First-principles data

[r²SCAN] hexagonal ScPtP in P-6m2, #187: net magnetic moment = 0.00 μB/atom
[r²SCAN] tetragonal Sr6HgRe12O48 in P422, #89: volume = 19.8 Å³/atom
[r2SCAN+rVV10] orthorhombic CsCuCl2 in Cmcm, #63: volume = 27.4 Å³/atom
[HSE] tetragonal Pr2O2Te (praseodymium oxytelluride) in I4/mmm, #139 (remark: 4f levels left out): calculated least direct gap = 2.99 eV
[r2SCAN+U] Li3MoF6 in P21/c: calculated least direct gap = 5.22 eV
[r²SCAN] cubic Hf6Be22B in Fm-3m, #225: highest vibration at Γ, without the longitudinal shift = 646 cm⁻¹, lowest optical vibration = 116 cm⁻¹, root-mean-square frequency of the vibrations = 447 cm⁻¹
[r²SCAN] monoclinic CuMg2O3 in C2/m, #12: density = 4.72 g/cm³, energy above competing phases = 59 meV/atom, cohesive energy = 4.82 eV/atom
[PET-OMAD] tetragonal Na2ZnSiSe4 in I-42m, #121: rise of pressure for each kelvin at fixed volume and 300 K by a learned potential = 2.95 MPa/K